Simulation summary

crystal	space group	case	theory	remark	result
ThTcGaH₂	#194	-	DFT (r2SCAN)	-	crystallographic density Dx 9.54 g/cm³; crystal binding energy relative to isolated atoms 4.39 eV per atom; density of states at the Fermi energy 0.72 per eV per atom
BaSr2Sn2O7	P42/mnm	carriers: electrons	hybrid DFT (HSE06)	-	smallest HSE06 direct gap between the first and second conduction bands near the band edge (up to 5 eV) 0.11 eV
SrSi₂S₅	#122	-	DFT (r2SCAN)	-	shear modulus 17 GPa; Young's modulus E 45 GPa
(101̄) Hf₅NbC₆ surface	#12	-	DFT (r2SCAN)	-	surface energy per unit area 1.77 J/m²
Y4Rh3Pt9	R-3m	-	DFT (r2SCAN)	-	shear modulus 68 GPa; Young's modulus E 182 GPa
Nb7Pd4Pt12Au4	Cm	(001) surface	RPBE	on the Pd2Au side of (001), next to Au and Pd	RPBE dissociative adsorption energy of H₂O (adjacent fragments) 0.86 eV
K₆Ta₃Ni₃Zn₄As₁₀	#115	-	r²SCAN+rVV10	-	shear modulus 21 GPa; Young's modulus E 54 GPa
cadmium cyanamide	#166	-	G0W0@r²SCAN (with r²SCAN's spin-orbit coupling added)	-	computed lowest direct G₀W₀ quasiparticle gap including SOC 4.17 eV; computed energy difference between the lowest direct and fundamental quasiparticle gaps (G₀W₀ including spin–orbit coupling) 0.00 eV